r²SCAN+rVV10//rev-vdW-DF2 predicts that SiH(CH3)3* dissociation to Si(CH3)3* + H* on CH3/Mo(110) with 7.1 CH3 species/nm² (1.12 nm² cell) (remark: the same calculation in rev-vdW-DF2 missed its lab check on clean surfaces' barriers; any barrier to entering the layer is left out) has an E_TS − E(gas-phase reactant) of 0.00 eV.
r²SCAN+rVV10//rev-vdW-DF2 predicts that the reaction Rh(acac)(cod)* → Rh(cod)* + acac* on Rh(211) precovered with 11.2 B per nm² (1.78 nm² cell, acac: acetylacetonate, cod: 1,5-cyclooctadiene) (remark: the same calculation in rev-vdW-DF2 missed its lab check on clean surfaces' barriers; the slab's lower magnetic state isn't used) has an E_TS − E(gas-phase reactant) of -3.07 eV.
optB88-vdW//rev-vdW-DF2 gives HCOOH* dissociation to CHOH* + O* on CH2CHCH2/Ir(111) with 2.9 CH2CHCH2 species/nm² (1.03 nm² cell) (remark: the same calculation in rev-vdW-DF2 missed its lab check on clean surfaces' barriers; any barrier to entering the layer is left out) an E_TS − E(gas-phase reactant) of 0.31 eV.
r²SCAN+rVV10//rev-vdW-DF2 predicts that the transfer of one hydrogen atom from CH3OH* to the surface, leaving CH3O*, on Ru(0001) initially covered with 1.3 Cp rings/nm² (1.59 nm² cell) (remark: the same calculation in rev-vdW-DF2 missed its lab check on clean surfaces' barriers; any barrier to entering the layer is left out) has an E_TS − E(gas-phase reactant) of -0.16 eV.